DFT results

CO adsorbed on hydroxylated bixbyite In2O3(111), with 3.4 bridging OH per nm² (coverage 0.56 per nm², intact) was studied in rev-vdW-DF2//r²SCAN+rVV10 (remark: not checked against measurements; at best metastable, as a reacted form is lower in r2SCAN+rVV10; a bond of the surface opens), where its Ead (negative values indicate attraction to the surface) equals -0.23 eV.
HfCp2Me2 adsorbed on β-Si3N4(0001) with 6.0 NH2 and 6.0 NH per nm² (coverage 0.67 per nm², intact) was studied in HSE06-D3//r²SCAN+rVV10 (remark: not checked against measurements), where its Ead (negative values indicate attraction to the surface) equals -0.77 eV.
hexafluoroacetylacetone (enol) adsorbed on Si(100)-(2×1), with one H on each dimer atom (coverage 0.85 per nm², intact) was studied in ωB97M-V//r²SCAN+rVV10 (remark: not checked against measurements; at best metastable, as a reacted form is lower in r2SCAN+rVV10), where its Ead (negative values indicate attraction to the surface) equals -0.44 eV.
the TiI₄/Ge(100) adsorption system, bare p(2×2) substrate with buckled dimers (coverage 0.78 per nm², intact) was studied in HSE06-D3//r²SCAN+rVV10 (remark: the same calculation in r2SCAN+rVV10 missed its lab check; the gap nearly closes, so it's sensitive to the cell and method), where its Ead (negative values indicate attraction to the surface) equals -2.50 eV.
Within RPBE-D3//r²SCAN+rVV10, Zr(NEtMe)4 adsorbed on fluorinated monoclinic ZrO2(-111), with 18.0 F per nm² (coverage 0.75 per nm², intact) (remark: not checked against measurements; the surface is metastable, as it has a lower form; a bond of the surface opens) is found to have an Ead (negative values indicate attraction to the surface) of -2.33 eV.
ZrCp(NMe2)3 adsorbed on fluorinated α-Al2O3(0001), with 15.3 bridging F per nm² (coverage 0.73 per nm², intact) was studied in ωB97M-V//r²SCAN+rVV10 (remark: not checked against measurements), where its Ead (negative values indicate attraction to the surface) equals -0.68 eV.
Within HSE06-D3//r²SCAN+rVV10, BF₃ on rutile-phase SnO₂(110) bearing 4.7 singly coordinated OH and 4.7 bridging OH per nm² (coverage 0.78 per nm², intact) (remark: not checked against measurements; depends on the slab's thickness; a bond of the surface opens) is found to have an Ead (negative values indicate attraction to the surface) of -1.24 eV.
SiMeCl3 adsorbed on Si0.5Ge0.5(100)-(2×1), with one H on each dimer atom (coverage 0.82 per nm², intact) was studied in r²SCAN+rVV10 (remark: not checked against measurements; one random arrangement of the alloy), where its Ead (negative values indicate attraction to the surface) equals -0.33 eV.